With r2SCAN+rVV10 with PBEsol's Born charges and ε∞, we obtain for a perovskite BaTiO₃/BaZrO₃ (110) superlattice (1 and 1 cation planes in turn, stress-free, space group P4mm, pseudocubic axes a ≤ b, single domain at 0 K and fixed strain) (remark: this method missed its lab check; the cell is polar, so this may be a frozen ferroelectric's response) an average static dielectric constant of 49.0, a static dielectric constant perpendicular to the layers of 60.4, a static εr (E ∥ a) of 60.4, an εb(0) of 60.4 and a c-axis static dielectric constant of 26.2. Calculations on the complex formed by calcium at the yttrium position and nitrogen at the oxygen position in cubic yttria (charge +2, spin 1, on the Y site with 6 O at a mean 2.28 Å, about C1 symmetry, nucleus: Y with 5 O at 2.16 to 2.31 Å and 1 N at 2.70 Å, 2.7 Å from the atom with the most spin) with r2SCAN on HSE06 geometries yield a spin-up minus spin-down electron count in the atom's Voronoi cell of 0.012 electrons.